Calculated properties

trigonal ScMgCaN2 (P3m1), spin-orbit: if heavy; DFT (r2SCAN); 300 K resistivity of 8-nm-wide square nanowires from r2SCAN, corrected for spin-orbit interaction where applicable 37.1 μΩ-cm
tetragonal YGdH2O2 (P-4m2), temperature: 300; Boltzmann equation in the hybrid HSE06; mean frequency-normalised phonon linewidth at 300 K from HSE06 Boltzmann transport 1.47 %; κ_C/(κ_P + κ_C) at 300 K (phonon BTE, HSE06) 0.51 %
rhombohedral Cu3AgO2 (R-3m), temperature: 900, bands: hse06, carriers: holes, doping: 19; strained cells' levels (r2SCAN, without spin-orbit coupling); hole deformation potential 3.1 eV
tetragonal V3Hg2AgSr2O12 (I41/acd); DFT (r2SCAN); ρ 6.06 g/cm^3; E_compound − E_competing phases 33 meV atom⁻¹; crystal binding energy relative to isolated atoms 4.96 eV/atom
hexagonal Hf2S (P63/mmc); DFT (r2SCAN); ΔE_f -1.18 eV/atom
tetragonal PaGeTe (I4/mmm); r2SCAN+rVV10; average volume per atom 24.8 Å³/atom
cubic Be2CuNi (Fm-3m), (331) facet, ISPIN = 1; DFT (r2SCAN); surface formation energy 2.32 J/m²
NiAs-type MgS (P63/mmc); hybrid DFT (HSE06); ΔE_f -1.56 eV/atom [experiment: MgS (Fm-3m): formation enthalpy = -347 kJ/mol (298 K)]
hexagonal perovskite Ti4La4BaO15; DFT (r2SCAN); ΔE_f -3.59 eV/atom
rhombohedral Sc3Ag2AsTe4 (R-3m); DFT (r2SCAN); ΔE_f -1.04 eV/atom
hexagonal ordered NaTa0.5Nb0.5O2 (P-6m2), temperature: 300; Boltzmann equation in r2SCAN; Tr(κ_L)/3 at 300 K from DFT (r2SCAN) and the Boltzmann transport equation 32.26 W/mK; mean phonon Γ/ω (r2SCAN, 300 K) 0.9 %; off-diagonal share of the lattice thermal conductivity at 300 K from r2SCAN Boltzmann transport 1.00 %
monoclinic NiLiAsO4 (P2/c), (011) facet; r2SCAN+U; surface formation energy 0.60 J/m²
tetragonal AlBeBS4 (I-4); r2SCAN, of the electrons alone, at long wavelengths; optical birefringence 0.023; RI 2.264
hexagonal Ni3As2Se (P63/mmc); DFT (r2SCAN); magnetization M 0.00 Bohr magnetons per atom
rhombohedral SnAuPtMg2Sb (R3m); r2SCAN+rVV10; ΔE_f -0.61 eV/atom
cubic Ni3MgO4 (Pm-3m); HSEsol; calculated direct band gap 4.93 eV; ρ 6.21 g/cm^3; E_compound − E_competing phases -11 meV atom⁻¹
hexagonal MoPo2 (P63/mmc); r2SCAN+D4; ΔE_f 0.02 eV/atom
cubic PtFe3 (Fm-3m), (110) facet; DFT (r2SCAN); surface formation energy 2.12 J/m²
triclinic Y2CuS2O14Te2 (P-1); Boltzmann equation in r2SCAN+U (remark: without scattering by spins); maximum-to-minimum directional phonon thermal conductivity ratio at 300 K from r²SCAN+U 1.8; lattice thermal conductivity along the least conductive direction at 300 K (r2SCAN+U) 1.62 W/mK; orientation-averaged phonon thermal conductivity at T = 300 K from r²SCAN+U Boltzmann transport calculations 2.31 W/mK
B2 RuHf (Pm-3m); DFT (r2SCAN); B_0 209 GPa
Hf2Pt2InSb (I-42d); hybrid DFT (HSE06); calculated direct band gap 1.18 eV
Fe2CoNi (P2/m); DFT (r2SCAN); ΔE_f -0.12 eV/atom
orthorhombic BeScB2 (Cmcm); DFT (r2SCAN); magnetization M 0.00 Bohr magnetons per atom
tetragonal MgLa2O4 (P42/ncm); DFT (r2SCAN); ρ 6.30 g/cm^3; E_compound − E_competing phases 33 meV atom⁻¹; crystal binding energy relative to isolated atoms 6.44 eV/atom